HSE06 gives a Pd atom occupying an Au lattice site (Pd$_\text{Au}$) (site 2 of 4) in Au$_9$AgIn$_2$ (P4/mmm, No. 123) (1 of 18 replaced) a density of states within about 0.4 eV of the Fermi level of 0.250 states/eV per atom. optPBE-vdW gives Co$_4$Pt$_5$Ni$_4$ (I4/m, No. 87) a density of states within about 0.4 eV of the Fermi level of 1.217 states/eV per atom, a spin polarisation near the Fermi level of -53.06 % and a largest spin moment on one atom of 1.787 μB. HSE06 predicts that a Mg atom occupying an Al lattice site (Mg$_\text{Al}$) in Nb$_2$AlC MAX phase (dopant: Mg, 12.5%) has a density of states within about 0.4 eV of the Fermi level of 0.303 states/eV per atom. HISS gives a neutral La antisite on the Au site (La$_\text{Au}$) (site 1 of 3) in La$_2$Au$_4$GaSi$_3$ (P$\bar{4}$m2, No. 115) (30 atoms per supercell) a density of states within about 0.4 eV of the Fermi level of 0.278 states/eV per atom. HSE06 gives neutral interstitial N (N$_\text{i}$) in MgHf$_4$N$_5$ (I4/m, No. 87) (30 atoms per supercell) a density of states within about 0.4 eV of the Fermi level of 0.150 states/eV per atom. r2SCAN-L gives Ti4Cu4Al23Ga (Fmmm) a density of states within about 0.4 eV of the Fermi level of 0.356 states/eV per atom. r2SCAN gives GeSi$_7$ (R$\bar{3}$m, No. 166) a density of states within about 0.4 eV of the Fermi level of 0.429 states/eV per atom. HSE06 predicts that NbW3S6Se2 (P-6m2) has a density of states within about 0.4 eV of the Fermi level of 0.170 states/eV per atom. PBEsol predicts that a Pd atom occupying an Ir lattice site (Pd$_\text{Ir}$) (site 3 of 4) in Hf$_2$ZrIr$_9$ (P4/mmm, No. 123) (dopant: Pd, 11.1%) has a density of states within about 0.4 eV of the Fermi level of 0.691 states/eV per atom. HSE06 predicts that Mg$_4$Pt$_5$Al (P4/mmm, No. 123) has a density of states within about 0.4 eV of the Fermi level of 0.201 states/eV per atom. r2SCAN predicts that Ti5CuSb2 (C2/c) has a density of states within about 0.4 eV of the Fermi level of 1.064 states/eV per atom. r2SCAN+D3(BJ) gives the neutral C interstitial (C$_\text{i}$) in Sr$_6$IrRh (Amm2, No. 38) (24 atoms per supercell) a density of states within about 0.4 eV of the Fermi level of 0.639 states/eV per atom.